First-principles data

compound; theory; nearest-neighbor W distance at the lowest-energy site [angstrom]; vertical adatom height in the most favourable adsorption site, referenced to the clean surface's outermost atom [angstrom]; Bader partial charge at the energetically preferred site [e]; magnitude of the adatom's Hirshfeld magnetic moment (spin only) at the lowest-energy site [μB]
a single Ti adatom on W(110) under 1.5% of biaxial compression; r2SCAN+rVV10; 2.57; 2.01; 0.85; 1.22